{"formula": "triclinic ordered MgSn₀.₇₅Ge₀.₂₅As₂", "sg": "#1", "case": "+2% strain along [001], no Poisson relaxation", "xc": "r2SCAN", "conduction-band effective mass [m0]": 0.10}
{"formula": "YCoIn5", "sg": "P4/mmm", "xc": "PET-OMat-S (machine-learned potential)", "ΔH_f [eV/atom]": -0.3}
{"formula": "tetragonal In₃Ru", "sg": "#136", "xc": "PBEsol", "cell volume per atom [A^3/atom]": 22}
{"formula": "Ta4V5", "sg": "P-3m1", "xc": "PBEsol", "cell volume per atom [A^3/atom]": 15}
{"formula": "trigonal Al₂Sr₂Te₅", "sg": "#164", "xc": "r²SCAN+D3(BJ)", "calculated smallest valence-to-conduction band gap at the same k-point [eV]": 0.609}
{"formula": "trigonal Nb₂SSe₅Sn", "sg": "#156", "xc": "r²SCAN+D3(BJ)", "cell volume per atom [A^3/atom]": 23}
{"formula": "BePb4S3Se2", "sg": "I4/mmm", "xc": "PBEsol", "remark": "doubtful: the cell is unstable against strain in DFT", "elastic stiffness coefficient c11 [GPa]": 70.56, "elastic stiffness coefficient c12 [GPa]": 35.23, "elastic stiffness coefficient c13 [GPa]": 4.95, "elastic stiffness coefficient c33 [GPa]": 64.33, "elastic stiffness coefficient c44 [GPa]": -5.61}
{"formula": "Sr2CdGeN", "sg": "P21/m", "xc": "HSE06", "cell volume per atom [A^3/atom]": 25}
{"formula": "rhombohedral Ba₆N₆ORe₂", "sg": "#148", "case": "biaxially strained by -1.6% in the (0001) plane", "xc": "PBEsol", "unit cell dimension a [angstrom]": 7.921, "length of lattice vector c [angstrom]": 17.32, "D_calc [g/cc]": 6.862, "mean NN distance [angstrom]": 2.211, "minimum first-shell coordination distance d_min of N [angstrom]": 1.806, "longest N–neighbour distance in the first coordination sphere [angstrom]": 1.806}
{"formula": "tetragonal CuHgNaS₄Si", "sg": "#82", "xc": "HSE06", "calculated E_g [eV]": 1.8}
{"formula": "monoclinic CdMg₃S₃Se₃Zn₂", "sg": "#8", "xc": "HSE06", "ΔH_f [eV/atom]": -1.2}
{"formula": "tetragonal ordered Ag₂Te₀.₅S₂.₅", "sg": "#87", "xc": "r2SCAN", "DOS within ~0.2 eV of E_F [states/eV per atom]": 0.451}
{"formula": "monoclinic La₅Pb₄", "sg": "#12", "xc": "HISS", "calculated E_g [eV]": 0.0}
{"formula": "wurtzite-stannite copper zinc tin sulphide", "case": "P = 4 GPa", "xc": "HSE06", "calculated E_g [eV]": 1.5}
{"formula": "rhombohedral CoGePdSi₃", "sg": "#160", "xc": "r²SCAN-L", "DOS within ~0.2 eV of E_F [states/eV per atom]": 0.262}
{"formula": "monoclinic indium orthoniobate (InNbO₄)", "sg": "#13", "xc": "HSE06", "calculated smallest valence-to-conduction band gap at the same k-point [eV]": 5.038}